Q: What does r2SCAN give for BaMgZr2O6 [I-42m] (remark: doubtful: the cell and its end members may not have kept one structure)?
A: The mixing energy relative to BaZrO3 and MgZrO3 in the I4/mcm structure is -11.10 meV/atom.